Within DFT-r2SCAN, Ti₄NbRh₅ (space group P4/mmm) is found to have a plasma frequency of 3.89 eV, a rms Fermi velocity of 3.70 ×10⁵ m/s, a resistivity times mean free path of 14.4 ×10⁻¹⁶ Ω m², a lowest plasma frequency of 2.35 eV, a highest plasma frequency of 4.47 eV and a resistivity times mean free path along best axis of 11.2 ×10⁻¹⁶ Ω m².